First-principles data

[HSE06 + transition-state theory with a kT/h prefactor] an O vacancy near the interface of SiO2 on Si(001) (model 3), 0.1 Å into the amorphous SiO2 from interface 1, total charge 0, reaction: Si-Si + NH3 → Si-NH2 + H-Si (remark: one path at one site in one model; the bonds that change differ from those named; may include a change elsewhere in the stack; not checked against measurements): log10 of the zero-point-corrected forward rate per second (at 125 °C) = -7.6, log10 of the zero-point-corrected forward rate per second (at 400 °C) = 1.0, log10 of the zero-point-corrected reverse rate per second (at 125 °C) = -13.8, log10 of the zero-point-corrected reverse rate per second (at 400 °C) = -2.7
[binary-encounter-Bethe (BEB) theory on G0W0 levels//ωB97X-D3(BJ)] gaseous SnMeI3, name: triiodo(methyl)tin (remark: not checked against measurements): electron energy at the peak of the ionization cross section = 54 eV
[PBEsol on r2SCAN geometries] HF-modified H-Si(110) (originally one H on each top Si, 3.2 HF/nm² added), recoil ejection of SiF3 from the surface, kick along the outward normal to the group SiF3 as a whole, which has 1 Si-Si bond to the surface and whose Si lies 0.97 Å below the highest atom, 1.25 nm² cell at 0 K (remark: the same calculation in r2SCAN missed its lab check on differences between elements' cohesive energies): frozen-atom removal energy (to take neutral SiF3 far away with every atom frozen) = 3.30 eV
[rev-vdW-DF2] reaction Al(N(CH3)2)2(dmap)* → Al(N(CH3)2)(dmap)* + N(CH3)2* on Al-terminated Ni2Al3(10-11), dmap: 1-dimethylamino-2-propoxide (remark: the barrier may be far too high, as the path may not begin at the reactant's lowest pose): Al-N distance in the transition state (breaking bond) = 3.21 Å, magnitude of the transition state's imaginary frequency (rigid slab) = 144 cm-1, net Bader charge on the adsorbate in the transition state = -1.60 e, zero-point correction to the forward barrier = -0.02 eV